Simulation summary

When In1 Mg1 Y1 in P63/mmc, #194 is calculated with DFT-r2SCAN, the formation energy per atom is -0.46 eV/atom. We ran DFT-HSE06 on Ca1 Cu1 O7 V2 in P2/c, #13 and found that its theoretical minimum direct band gap is 3.68 eV. When Bi1 I1 Na2 O6 in P21/c, #14 is calculated with DFT-HSE06, the theoretical minimum direct band gap is 3.48 eV, the theoretical electronic band gap E_g with SOC included is 2.53 eV and the theoretical spin-orbit-corrected direct band-gap energy is 3.19 eV. We ran DFT-HSE06 on F6 In1 Mn1 Sc1 in P312, #149 and found that its theoretical minimum direct band gap is 5.14 eV. We ran r2SCAN+rVV10 on La3 Ru1 Te1 in Pnma, #62 and found that its mean Bader charge on lanthanum atoms is 1.11 e, its mean Bader charge on ruthenium atoms is -1.92 e and its mean Bader charge on tellurium atoms is -1.43 e. We ran DFT-r2SCAN on 6H-perovskite Ba3ZnOs2O9 and found that its formation energy per atom is -2.13 eV/atom. When Be2 O7 Si1 Y2 in P-421m, #113 is calculated with r2SCAN with spin–orbit coupling, the valence-band spin splitting is 0.00 meV and the conduction-band spin splitting is 0.00 meV. We ran r2SCAN+U on MgCoSnO4 in Imma and found that its compression modulus is 153 GPa. When Hf2NiRh5 in Pbam is calculated with DFT-r2SCAN, the Hf-5d N(E_F) per eV per Hf atom is 0.38, the Ni-3d N(E_F) per eV per Ni atom is 0.75 and the Rh-4d N(E_F) per eV per Rh atom is 0.64. We ran DFT-r2SCAN on Pd1 Sn1 in P63/mmc, #194 and found that its Pd–Sn nearest-neighbor distance is 2.74 Å. We ran DFT-r2SCAN on Cr5 Mn6 V1 in Cmmm, #65 and found that its 3d-projected electron count per V site in the occupied bands is 4.0, its centre of gravity of the occupied V 3d states with respect to the Fermi energy is -2.04 eV, its 3d-projected electron count per Cr site in the occupied bands is 5.1, its centre of gravity of the occupied Cr 3d states with respect to the Fermi energy is -2.78 eV, its 3d-projected electron count per Mn site in the occupied bands is 5.6 and its centre of gravity of the occupied Mn 3d states with respect to the Fermi energy is -3.50 eV. When Hf5MoIn2 in I4/mmm is calculated with DFT-r2SCAN, the Hf-5d N(E_F) per eV per Hf atom is 0.75, the Mo-4d N(E_F) per eV per Mo atom is 0.41, the In-5s N(E_F) per eV per In atom is 0.011 and the In-5p N(E_F) per eV per In atom is 0.31.